Computed values

HSE06 gives a substitutional Ag atom (Ag_Si) in diamond cubic Si (in its lowest form at each charge) (remark: the spin is unsure; it may have changed its form) a change in defect formation energy at +1% strain under uniaxial stress along [110] for charge state 0, most favorable orientation of -82 meV.